Calculated properties

Within r2SCAN, Rh at the Ga position (site 2 of 2) in α′-gallium sesquisulfide [#9] (1 in 12) is found to have a length of lattice vector a of 11.25 angstrom, a cell length b of 6.454 angstrom, a lattice parameter c of 7.068 angstrom, an average of the 4 shortest interatomic distances from the doping site of 2.303 angstrom and a lattice volume change on a per-atom basis of 0.371 %.

Within HSE06, Na4AgCl5 [#12] is found to have a length of lattice vector a of 6.923 angstrom, a cell length b of 3.996 angstrom and a lattice parameter c of 16.37 angstrom.

BaSr3Sb2O [I4mm] was studied in HSE06, where its length of lattice vector a equals 5.010 angstrom, its lattice parameter c equals 17.85 angstrom, its volumetric mass density equals 4.891 g/cm³, its mean nearest-neighbor separation equals 2.914 angstrom and its nearest-neighbor distance averaged over Sr atoms equals 2.532 angstrom.

Hg at the Ga position (site 3 of 6) in Ga6TeSe2S3 [#156] (1 in 18) was studied in r2SCAN+D3(BJ), where its length of lattice vector a equals 3.746 angstrom, its lattice parameter c equals 23.59 angstrom, its average of the 4 shortest interatomic distances from the doping site equals 2.574 angstrom and its lattice volume change on a per-atom basis equals 0.124 %.

K2RuBr6 [#12] was studied in r2SCAN, where its length of lattice vector a equals 12.36 angstrom, its cell length b equals 7.426 angstrom and its lattice parameter c equals 7.562 angstrom.

Sc substituting for Zr in ZrCuGe [Pnma] (1 in 8) was studied in r2SCAN, where its length of lattice vector a equals 6.555 angstrom, its cell length b equals 4.003 angstrom, its lattice parameter c equals 7.373 angstrom, its average of the 16 shortest interatomic distances from the doping site equals 3.073 angstrom and its lattice volume change on a per-atom basis equals 0.061 %.

Within HSE06, MnBiNbO5 [#1] is found to have a length of lattice vector a of 5.452 angstrom, a cell length b of 7.146 angstrom and a lattice parameter c of 7.280 angstrom.

Ni substituting for Pd in Pd2AgSn [Fm-3m] (6.25% Ni) was studied in r2SCAN, where its length of lattice vector a equals 6.424 angstrom, its average of the 8 shortest interatomic distances from the doping site equals 2.713 angstrom and its lattice volume change on a per-atom basis equals -0.817 %.

Within r2SCAN+D3(BJ), ZrSn2SSe5 [#8] is found to have a length of lattice vector a of 13.97 angstrom, a cell length b of 3.793 angstrom and a lattice parameter c of 9.122 angstrom.

Within r2SCAN, Ta6Ga5 [#194] is found to have a length of lattice vector a of 8.881 angstrom and a lattice parameter c of 5.445 angstrom.

Within r2SCAN, MnNi14As [#123] is found to have a length of lattice vector a of 4.975 angstrom and a lattice parameter c of 7.030 angstrom.

Within r2SCAN, N substituting for O (next to 1 Ir and 1 W) in IrWO5 [Pm] (1 in 20) is found to have a length of lattice vector a of 3.903 angstrom, a cell length b of 3.753 angstrom, a lattice parameter c of 6.498 angstrom, an average of the 2 shortest interatomic distances from the doping site of 1.807 angstrom and a lattice volume change on a per-atom basis of -0.207 %.

Within r2SCAN, Lu at the Ba position in BaCa2ZnSe4 [#63] (25% Lu) is found to have a length of lattice vector a of 4.227 angstrom, a cell length b of 13.93 angstrom, a lattice parameter c of 14.52 angstrom, an average of the 6 shortest interatomic distances from the doping site of 2.976 angstrom and a lattice volume change on a per-atom basis of -2.585 %.

Within r2SCAN+rVV10, NbCrS5 [#11] is found to have a length of lattice vector a of 8.685 angstrom, a cell length b of 3.392 angstrom, a lattice parameter c of 9.888 angstrom, a volumetric mass density of 3.864 g/cm³, a mean nearest-neighbor separation of 2.297 angstrom and a β (conventional cell) of 115.8 deg.

Within r2SCAN, Ti8Al2C3N3 [P-3m1] is found to have a length of lattice vector a of 3.032 angstrom and a lattice parameter c of 23.43 angstrom.

V6FeIr [Pm-3] was studied in r2SCAN, where its length of lattice vector a equals 4.691 angstrom, its volumetric mass density equals 8.909 g/cm³, its mean nearest-neighbor separation equals 2.379 angstrom and its mean interatomic distance between vanadium and its 14 nearest neighbouring atoms equals 2.726 angstrom.

ordered PbS0.2Se0.8 [#87] was studied in r2SCAN, where its length of lattice vector a equals 9.707 angstrom, its lattice parameter c equals 6.140 angstrom, its volumetric mass density equals 7.945 g/cm³, its mean nearest-neighbor separation equals 3.035 angstrom and its shortest interatomic distance equals 3.004 angstrom.

YRh2Zn4 [P42/mnm] was studied in r2SCAN, where its length of lattice vector a equals 7.406 angstrom, its lattice parameter c equals 4.133 angstrom, its volumetric mass density equals 8.148 g/cm³, its mean nearest-neighbor separation equals 2.592 angstrom and its shortest interatomic distance equals 2.534 angstrom.

Within r2SCAN, Co2ZnGe [#123] is found to have a length of lattice vector a of 2.845 angstrom, a lattice parameter c of 5.674 angstrom, a volumetric mass density of 9.253 g/cm³, a mean nearest-neighbor separation of 2.437 angstrom and a shortest interatomic distance of 2.412 angstrom.

Within r2SCAN, FeZnSnO4 [Imma] is found to have a length of lattice vector a of 5.968 angstrom, a cell length b of 6.270 angstrom and a lattice parameter c of 8.790 angstrom.

Zn at the Ga position (5-fold site) in Sr2Pd4AuGa3 [#115] (16.7% Zn) was studied in r2SCAN, where its length of lattice vector a equals 4.355 angstrom, its lattice parameter c equals 10.64 angstrom, its average of the 5 shortest interatomic distances from the doping site equals 2.575 angstrom and its lattice volume change on a per-atom basis equals -0.293 %.

Within HSE06, Pd at the Cu position in chalcopyrite-type CuPN2 (1 in 16) is found to have a length of lattice vector a of 4.508 angstrom, a lattice parameter c of 7.619 angstrom, an average of the 4 shortest interatomic distances from the doping site of 2.198 angstrom and a lattice volume change on a per-atom basis of 0.762 %.

Within r2SCAN, Y at the La position (6-fold site) in La4Ti3O12 [#148] (1 in 12) is found to have a length of lattice vector a of 5.551 angstrom, a lattice parameter c of 26.17 angstrom and a lattice volume change on a per-atom basis of -0.559 %.

Within rVV10, alpha-As2Te3 [C2/m] is found to have a length of lattice vector a of 14.54 angstrom, a cell length b of 4.137 angstrom, a lattice parameter c of 10.18 angstrom and a β (conventional cell) of 96.65 deg. Experimentally, As2Te3 (C2/m) has a = 14.4 Å (300 K, on the paper's own axes).

Within r2SCAN, AuSi7C8 [#8] (far pair) is found to have a length of lattice vector a of 10.25 angstrom, a cell length b of 12.44 angstrom, a lattice parameter c of 7.476 angstrom and a shortest Au–Au distance of 4.834 angstrom.

Within r2SCAN, La4SbTe2Se [P2/m] is found to have a length of lattice vector a of 7.832 angstrom, a cell length b of 4.527 angstrom, a lattice parameter c of 7.911 angstrom, a volumetric mass density of 6.346 g/cm³, a mean nearest-neighbor separation of 3.159 angstrom and a mean interatomic distance between selenium and its 6 nearest neighbouring atoms of 3.106 angstrom.

Within r2SCAN, ZrAuIn [#186] is found to have a length of lattice vector a of 4.592 angstrom, a lattice parameter c of 6.924 angstrom, a volumetric mass density of 10.59 g/cm³, a mean nearest-neighbor separation of 2.785 angstrom and a shortest interatomic distance of 2.733 angstrom.

TaMo3CN3 [#156] was studied in r2SCAN, where its length of lattice vector a equals 2.883 angstrom and its lattice parameter c equals 11.48 angstrom.

Within r2SCAN, Ti4Mo5 [#69] is found to have a length of lattice vector a of 4.580 angstrom, a cell length b of 9.434 angstrom, a lattice parameter c of 13.30 angstrom, a volumetric mass density of 7.759 g/cm³, a mean nearest-neighbor separation of 2.643 angstrom and a mean interatomic distance between titanium and its 14 nearest neighbouring atoms of 2.946 angstrom.

In at the Cr position in Fr2CrSe2 [#72] (1 in 6) was studied in PBEsol, where its length of lattice vector a equals 7.496 angstrom, its cell length b equals 14.62 angstrom, its lattice parameter c equals 6.755 angstrom, its average of the 4 shortest interatomic distances from the doping site equals 2.601 angstrom and its lattice volume change on a per-atom basis equals 1.794 %.

Sb at the Pd position in CsCl-type PdAl (1 in 16) was studied in r2SCAN, where its length of lattice vector a equals 3.079 angstrom, its average of the 8 shortest interatomic distances from the doping site equals 2.822 angstrom and its lattice volume change on a per-atom basis equals 2.708 %.

Al2O3 [C2/c] was studied in HSE06, where its length of lattice vector a equals 8.756 angstrom, its cell length b equals 5.703 angstrom, its lattice parameter c equals 5.088 angstrom, its volumetric mass density equals 2.920 g/cm³, its mean nearest-neighbor separation equals 1.782 angstrom and its β (conventional cell) equals 114.1 deg. Measurements on Al2O3 (hexagonal, R-3c) find a density of 3970 kg/m³, or 3.97 g/cm³.